When the H-elimination step cyclo[CCHCHCH(O)CHCH]* → cyclo[CCCHCH(O)CHCH]* + H* on an Mo(110) slab is calculated with rev-vdW-DF2 (remark: this method missed its lab check), the forward activation barrier from the adsorbed reactant is 0.37 eV.